| Compound | Space group | Case | Functional | Remark | Result | expt. |
|---|---|---|---|---|---|---|
| SrAuBi | P63/mmc | +1% biaxial strain in the (10-10) plane | PBE | without LO-TO splitting | highest phonon wavenumber at q = 0 (without LO–TO splitting) 117 cm⁻¹ | - |
| cubic zinc telluride | - | - | RPBE | - | calculated Eg^dir 1.043 eV | band gap = 2.3 eV (bulk) |
| zinc-blende gallium mononitride | - | - | PBEsol | - | calculated Eg^dir 1.716 eV | band gap = 3.23 eV (cubic, 300 K) |
| Al3CoCu | P3m1, No. 156 | - | PET-OMat-S (machine-learned potential) | without LO-TO splitting | highest phonon wavenumber at q = 0 (without LO–TO splitting) 369 cm⁻¹ | - |
| AsGa4P3 | P-43m, No. 215 | uniaxial strain ∥ [110]: +2.4%, transverse dimensions constant | GFN1-xTB (tight binding) | - | total energy per atom referenced to zero strain 4.698 meV/atom; uniaxial stress (tension positive) 2.684 GPa | - |
| wurtzite gallium(III) antimonide | - | - | PBE+D3 | - | K0 49 GPa | GaSb (zincblende, F-43m): bulk modulus = 57 GPa |
| Al2As4Ga3Sb | R3m, No. 160 | - | PBE | doubtful | elastic stiffness coefficient c44 33.03 GPa; Poisson's ratio (Hill) 0.288; Vickers hardness (empirical model) 4.391 GPa; polycrystalline longitudinal elastic wave velocity vl 4.625 km s⁻¹; shear sound speed (polycrystalline) 2.522 km s⁻¹; Debye temperature derived from elastic moduli 286.9 K | - |
| CoMg2O4Zn | P4mm, No. 99 | - | PBEsol | not the ground state | theoretical density 5.239 g/cc; average nearest-neighbor distance ⟨dNN⟩ 2.093 Å; lattice parameter along the a axis 2.960 Å; length of lattice vector c 8.570 Å; Co-site bond length averaged over the 6 nearest neighbours 2.115 Å | - |